decomposition CH2CHCCH* → CH2CHCC* + H* over Si-terminated PtSi(011), indexed with b < a < c by harmonic transition-state theory on optB88-vdW//rev-vdW-DF2 (remark: the same calculation in rev-vdW-DF2 missed its lab check on barriers; the surface itself rearranges) => log10 of the backward rate constant in s⁻¹ (300 °C, per site at unit coverages) 2.1
the reaction MoF6* + Al* → MoF5* + AlF* on Mo(321) by harmonic transition-state theory on optB88-vdW//rev-vdW-DF2 (remark: the same calculation in rev-vdW-DF2 missed its lab check on barriers; only an estimate, as no saddle converged; a reactant or product has no intact minimum) => log10 of the backward rate constant in s⁻¹ (300 °C, per site at unit coverages) -8.9
reaction Ir(cod)(Cp)* → Ir(Cp)* + cod* on Ir(111), cod: 1,5-cyclooctadiene by harmonic transition-state theory on RPBE//rev-vdW-DF2 (remark: DFT didn't follow the whole path) => log10 of the backward rate constant in s⁻¹ (300 °C, per site at unit coverages) -16.2, log10 of the reaction probability per collision from the gas (300 °C) -27.1
the reaction NH2* + O* → NH* + OH* on Al/Co-terminated CoAl(110) by harmonic transition-state theory on RPBE//rev-vdW-DF2 => log10 of the backward rate constant in s⁻¹ (300 °C, per site at unit coverages) 6.9